First-principles data

We ran mBJ on HfSn3O8 in C222 (-2.25% biaxial strain in the (001) plane, other dimensions held) (remark: doubtful) and found that its reciprocal of the direction-averaged inverse hole effective mass is 2.969 m_e. We ran r2SCAN+rVV10 on Sn4GeSe10 in P-3m1 (remark: doubtful: the gap is so narrow that the bands may be inverted) and found that its reciprocal of the direction-averaged inverse hole effective mass is 0.902 m_e. We ran PBE on ordered Sn$_{0.5}$Ge$_{0.5}$O$_2$ in Pmmm and found that its reciprocal of the direction-averaged inverse hole effective mass is 1.606 m_e. We ran r²SCAN on Ge1 O2 in C222$_1$ (remark: doubtful) and found that its reciprocal of the direction-averaged inverse hole effective mass is 4.193 m_e. In experiments on unstrained SiC (4H, P63mc), the hole mass is 1 m_e (300 K). We ran PBE on 4H-SiC (-1.2% biaxial strain in the (0001) plane) and found that its reciprocal of the direction-averaged inverse hole effective mass is 0.724 m_e. When Cs1 Cu2 I3 in Cmcm is calculated with PBEsol+D3(BJ), the reciprocal of the direction-averaged inverse hole effective mass is 0.896 m_e. We ran PBE on C4 Hf1 Si3 in P3m1 (at 1.5 GPa) and found that its reciprocal of the direction-averaged inverse hole effective mass is 0.401 m_e. We ran PBEsol on Bi1 C1 K2 O7 P1 in P2$_1$/m (+1.5% uniaxial strain along [100]) (remark: doubtful) and found that its reciprocal of the direction-averaged inverse hole effective mass is 1.469 m_e. We ran PBEsol on Ca1 Ge1 Li2 O4 in I-42m (-0.5% biaxial strain in the (001) plane) and found that its reciprocal of the direction-averaged inverse hole effective mass is 2.507 m_e, its E$_{strain}$ is 0.329 meV atom⁻¹ and its average in-plane stress (tensile positive) is -0.854 GPa. We ran PBE on Cd2 Mo1 O8 W1 in P2 (-1.2% uniaxial strain along [001]) (remark: doubtful) and found that its reciprocal of the direction-averaged inverse hole effective mass is 1.181 m_e. We ran LAK on Mn2 O6 Ti1 Zr1 in R3 (remark: doubtful) and found that its reciprocal of the direction-averaged inverse hole effective mass is 3.262 m_e. When Ge3 N8 Pb1 Si2 in Pm is calculated with PBE (remark: doubtful), the reciprocal of the direction-averaged inverse hole effective mass is 2.515 m_e. When KNbS3 in R3m is calculated with PBE, the reciprocal of the direction-averaged inverse hole effective mass is 0.680 m_e, the stiffness matrix element C11 is 77.85 GPa, the stiffness matrix element C12 is 33.81 GPa, the stiffness matrix element C13 is 24.09 GPa and the stiffness matrix element C33 is 61.84 GPa. We ran RPBE on Zr3GeSi2N8 in Pm and found that its reciprocal of the direction-averaged inverse hole effective mass is 1.442 m_e. We ran r²SCAN on K1 Li1 Na2 O2 in I4mm (remark: doubtful) and found that its reciprocal of the direction-averaged inverse hole effective mass is 2.732 m_e. We ran PBEsol on Ca3 Nb4 Pb3 S16 in C2/m and found that its reciprocal of the direction-averaged inverse hole effective mass is 1.095 m_e.